Computed values

Within r2SCAN+rVV10, a Ge atom (bonded to 4 Cl) of intact adsorbed GeCl4 on clean TiN(100) surface (coverage = 0.86/nm2) (remark: partly dissociated, with a bond stretched by over 18%) is found to have a Ge-Cl bond distance of 2.50 angstrom and a height h above the top non-H atom of the adsorbate-free slab of 3.4 angstrom.